Calculated properties

r2SCAN+rVV10 gives a (102)-oriented surface of GaB₃As₄ (I4̄2m) an ionization potential of 5.25 eV.
r²SCAN gives a (100)-oriented surface of Ge₂₃RuN₃₂ (P4̄3m) a surface energy σ of 1.96 J/m2.
r²SCAN predicts that ScGdRb₂O₄ (Pc) has an average volume per atom of 21.1 Å³ per atom.
r²SCAN predicts that Al₄Re₇Mo (P4mm) has a transport spin polarization (negative if minority spins dominate) of 0.00 %, a minimum plasma frequency over all directions of 1.06 eV, a largest principal value of the plasma frequency tensor of 4.19 eV, a ρλ product of 18.0 10⁻¹⁶ Ω m², a resistivity–mean free path product along the most favorable axis of 12.4 10⁻¹⁶ Ω m² and a ρλ along the worst axis of 160.7 10⁻¹⁶ Ω m².